LDA gives monoclinic Sc4AsTeSeS (space group P2/m) (remark: doubtful) a N(E) within ~0.2 eV of E_F of 0.505 states/eV per atom.
TPSS predicts that Hf2FePdP2 (space group P-4m2) has an electron effective mass m* of 0.33 m_0.
LDA gives rhombohedral SbS2H (space group R3m) (remark: without LO-TO splitting) a highest Γ-point phonon frequency of 620 cm⁻¹.
GGA-PBEsol predicts that monoclinic Cd2TaN3 (cadmium tantalum nitride) (space group C2/m) (uniaxially strained by +0.8% along [100]) has a V/N of 12.4 Å^3/atom.
HSE06 predicts that tetragonal CdSnZn2Te4 (cadmium tin zinc telluride) (space group I-4) (-0.75% (001) biaxial strain) has a calculated E_g (direct) of 1.803 eV, an E_strained − E_unstrained of 0.522 meV atom⁻¹ and a half-trace of the in-plane stress tensor (compression negative) of -0.271 GPa.
MS2 predicts that Sn3Pb2Si3 (space group P3m1) (at 2 GPa) has a V/N of 29.4 Å^3/atom.
r²SCAN predicts that Ru2CuAl6 (space group C2/c) (-0.5% uniaxial strain along [010]) has a longest Ru bond length in the first coordination shell of 2.518 angstrom and an average lateral strain of 0.182 %.
r²SCAN predicts that tetragonal HfSnO4 (hafnium tin oxide) (space group P-4m2) (pressurized to 3 GPa) has a V/N of 11.1 Å^3/atom.